[GFN1-xTB (tight binding)] rhombohedral SnPbSi6 (space group R3m, no. 160): mean atomic volume = 24.6 A^3/atom
[PBEsol] Co3Au (space group Pm-3m): mean atomic volume = 12.1 A^3/atom
[PBEsol] Cu5Ge2 (space group R-3m): mean atomic volume = 13.3 A^3/atom
[PBE+D3(BJ)] trigonal NbWS2Te2 (space group P3m1, no. 156), uniaxial [1-100] strain of -0.5%: mean atomic volume = 21.4 A^3/atom